r2SCAN run on a-InGaZnO₄, O vacancy holding one H (charge -1; with two electrons trapped on metals) (remark: not checked against measurements; a learned potential made the glass; without the cell's charged background, about 0.2 eV higher per unit of positive charge; with the core hole its sign may differ; most sites may ionize in a larger cell; some sites aren't minima in HSE06; some sites include a lasting rearrangement of the glass; most sites are probably less stable than at charge +1) finished: O 1s core-level shift ΔEB in the initial-state approximation, averaged over all O within 4 Å of the defect and referenced to those atoms without the defect (mean value for 66 sites) = -0.06 eV, initial-state O 1s core-electron binding energy shift (ΔCEBE) from the same atoms in the defect-free host, averaged over O within 4 Å of the defect, minimum of 66 sites sampled = -0.29 eV, initial-state O 1s binding energy shift (averaged over O atoms within 4 Å of the defect, relative to the same atoms in the defect-free structure, maximum of 66 sites) = 0.15 eV
r2SCAN run on amorphous In-Zn oxide (In:Zn = 1:5), O atom (bonded to 4 Zn; 3.30 Å from the defect) at interstitial H (charge +1; as a hydroxyl; nearest metals Zn at 2.3 Å, Zn at 2.4 Å, Zn at 2.6 Å, Zn at 2.7 Å and Zn at 2.8 Å) (remark: not checked against measurements; a learned potential made the glass; includes a lasting rearrangement of the glass; without the cell's charged background, about 0.2 eV higher per unit of positive charge; with the core hole its sign may differ) finished: initial-state O 1s binding energy relative to the average for oxygen in the defect-free film = -0.20 eV, O 1s BE shift (initial state only, same atom, defective minus pristine) = 0.16 eV
r2SCAN run on amorphous InZnO_x (In/Zn = 5/1), O atom (bonded to 3 In; 3.91 Å from the defect) at interstitial H (charge -1; as a hydroxyl; nearest metals In at 2.7 Å, In at 2.7 Å, In at 2.9 Å, In at 3.3 Å and In at 3.3 Å) (remark: not checked against measurements; a learned potential made the glass; metals trap two of the electrons, and in HSE06 such forms are almost never as stable as charge +1; includes a lasting rearrangement of the glass; without the cell's charged background, about 0.2 eV higher per unit of positive charge; with the core hole its sign may differ) finished: initial-state O 1s binding energy relative to the average for oxygen in the defect-free film = -0.17 eV, O 1s BE shift (initial state only, same atom, defective minus pristine) = -0.21 eV
r2SCAN run on amorphous Ga2O3, O atom (bonded to 3 Ga; 3.44 Å from the defect) at interstitial H (charge -1; as a hydroxyl; nearest metals Ga at 2.4 Å, Ga at 2.4 Å, Ga at 2.9 Å, Ga at 3.3 Å and Ga at 3.4 Å) (remark: not checked against measurements; a learned potential made the glass; metals trap two of the electrons; includes a lasting rearrangement of the glass; without the cell's charged background, about 0.2 eV higher per unit of positive charge; with the core hole its sign may differ) finished: initial-state O 1s binding energy relative to the average for oxygen in the defect-free film = -0.14 eV, O 1s BE shift (initial state only, same atom, defective minus pristine) = -0.53 eV
r2SCAN run on amorphous In-Ga-Zn oxide (In:Ga:Zn = 2:1:1), O atom (bonded to 2 In and 1 Zn; 3.37 Å from the defect) at an O vacancy holding one H (charge -1; as H on metal; the missing O was bonded to 2 In and 1 Ga; nearest metals In at 2.0 Å, In at 2.1 Å, Ga at 2.1 Å, Zn at 2.7 Å and Zn at 3.2 Å) (remark: not checked against measurements; a learned potential made the glass; it may ionize in a larger cell; metals trap two of the electrons, and in HSE06 such forms are almost never as stable as charge +1; without the cell's charged background, about 0.2 eV higher per unit of positive charge; with the core hole its sign may differ) finished: initial-state O 1s binding energy relative to the average for oxygen in the defect-free film = -0.73 eV, O 1s BE shift (initial state only, same atom, defective minus pristine) = -0.13 eV
r2SCAN run on amorphous GaZnO_x (Ga/Zn = 1/2), O atom (bonded to 4 Zn; 2.83 Å from the defect) at an O vacancy holding one H (charge -1; as H on metal; the missing O was bonded to 4 Zn; nearest metals Zn at 1.8 Å, Zn at 1.8 Å, Zn at 2.0 Å, Zn at 2.2 Å and Ga at 3.1 Å) (remark: not checked against measurements; a learned potential made the glass; it may ionize in a larger cell; metals trap two of the electrons, and in HSE06 such forms are almost never as stable as charge +1; without the cell's charged background, about 0.2 eV higher per unit of positive charge; with the core hole its sign may differ) finished: initial-state O 1s binding energy relative to the average for oxygen in the defect-free film = -0.02 eV, O 1s BE shift (initial state only, same atom, defective minus pristine) = 0.08 eV
r2SCAN run on amorphous InGaO_x (In/Ga = 1/2), O atom (bonded to 1 In and 2 Ga; 2.78 Å from the defect) at an O vacancy (charge 0; the missing O was bonded to 3 In and 1 Ga; nearest metals In at 1.7 Å, Ga at 2.1 Å, In at 2.3 Å, In at 2.4 Å and Ga at 3.0 Å) (remark: not checked against measurements; a learned potential made the glass; with the core hole its sign may differ) finished: initial-state O 1s binding energy relative to the average for oxygen in the defect-free film = 0.38 eV, O 1s BE shift (initial state only, same atom, defective minus pristine) = 0.16 eV
r2SCAN run on amorphous In-Ga-Zn oxide (In:Ga:Zn = 1:4:1), O atom (neighbours Ga at 1.88 Å (which has 4 O), Ga at 1.95 Å (5 O), Ga at 1.96 Å (4 O); 3.83 Å from the defect) at an O vacancy holding one H (charge +1; as H on metal; the missing O was bonded to 2 Ga and 1 Zn; nearest metals Ga at 1.7 Å, Ga at 2.2 Å, Zn at 2.7 Å, Ga at 2.9 Å and Ga at 3.5 Å) (remark: not checked against measurements; a learned potential made the glass; without the cell's charged background, about 0.2 eV higher per unit of positive charge; with the core hole its sign may differ) finished: initial-state O 1s binding energy relative to the average for oxygen in the defect-free film = 0.74 eV, O 1s BE shift (initial state only, same atom, defective minus pristine) = 0.90 eV